Q: What does BLYP give for HfNb2V3N6 (space group P3m1) (+2% uniaxial strain along [11-20], other dimensions held)?
A: The N(E) within ~0.4 eV of E<sub>F</sub> is 0.417 states/eV per atom.